| compound | case | theory | remark | XPS chemical shift of Al 2p3/2 from the substrate component [eV] |
|---|---|---|---|---|
| amorphous Al2O3 with 7.2 F per nm² | surface Al atom (bonded to 2 F and 3 O; 1.6 Å below the adsorbate-free surface's top heavy atom; one of 2 alike) beside reacted BCl3 (split into BCl2 (on O) and Cl (on Al)), coverage 0.90 per nm² | HSE06 ΔSCF on r²SCAN+rVV10 geometries | its lab check passed, but had no case like this; one small patch, and a learned potential made the glass; the surface is metastable, as it has a lower form; other products may be lower | 0.78 |